Calculated properties

## rhombohedral Bi2Se3, Ge replacing Bi
DFT-HSE06 results
distance from the Ge atom to its nearest neighbour, Se (charge +1): 2.39 Å
displacement of the Ge atom from the lattice site (charge +1): 0.70 Å
distance from the Ge atom to its nearest neighbour, Se (charge -1): 2.67 Å
displacement of the Ge atom from the lattice site (charge -1): 0.01 Å